Computed values

Within hybrid DFT (HSE06), TiAg (space group Pmma, no. 51) is found to have a min. optical phonon freq. at Γ (imag. as negative) of 85.61 cm^-1.

ordered Rb<sub>1.5</sub>K<sub>0.5</sub>S (space group P-4m2, no. 115) was studied in DFT (r2SCAN), where its reciprocal of the direction-averaged inverse hole effective mass equals 2.788 m0.